Task: estimate the SevenNet-0 (machine-learned potential) result for Sc$_2$GaAl$_2$Sb$_5$ [No. 44] (remark: without LO-TO splitting).
Answer: highest-frequency Γ mode without LO–TO splitting 279 cm-1